| Crystal | System | Method | Remark | Quadrupole coupling C_Q of ¹⁷O [MHz] |
|---|---|---|---|---|
| amorphous InGaZnO4 | O atom (bonded to 1 Ga and 2 Zn at 1.87 to 2.05 Å), pristine, quenched model 4 | LAK on r2SCAN geometries | such values missed their lab check; a learned potential made the glass | 3.12 |